First-principles data

complex of added H and an O dangling bond (two Hf nearest neighbors) in the vicinity of the a-HfO2/single-layer WSe2 interface, 1.2 Å into the amorphous HfO2 from interface 2 | HSE06+D3(BJ) (remark: one site in one model; a lower structure may be missing; not checked against measurements) | passivation reaction energy (negative if exothermic) exchanging atoms with H2 molecules (Fermi level at mid-gap of monolayer WSe2) -1.46 eV
an O vacancy with added 2 H near the interface of amorphous HfO2 on amorphous InGa3Zn2O8, 0.1 Å into the amorphous HfO2 from interface 2 | DFT-r2SCAN (remark: one site in one model; the defect moves or rebonds away from this site; a lower structure may be missing; the passivant doesn't stay bonded at the defect; includes a wider rearrangement of the stack; not checked against measurements) | passivation reaction energy at the midgap Fermi level of amorphous InGa3Zn2O8, chemical potential set by H2 molecules (negative if exothermic) -1.88 eV